First-principles data

When MoSrLiN3 [Pna2_1] is calculated with HSE06, the calculated energy gap is 3.48 eV.